{"formula": "GaAs", "sg": "F-43m", "case": "under a constant hydrostatic tension of 2 GPa, in tension along [100], other stresses relaxed, stress and strain counted from the hydrostatic state", "xc": "r2SCAN", "length of the most stretched Ga–As bond at 12.5% tensile strain [angstrom]": 2.548, "length of the most stretched Ga–As bond at 15% tensile strain [angstrom]": 2.567, "length of the most stretched Ga–As bond at 17.5% tensile strain [angstrom]": 2.587, "length of the most stretched Ga–As bond at 20% tensile strain [angstrom]": 2.608, "length of the most stretched Ga–As bond at 22.5% tensile strain [angstrom]": 2.629, "length of the most stretched Ga–As bond at 25% tensile strain [angstrom]": 2.651}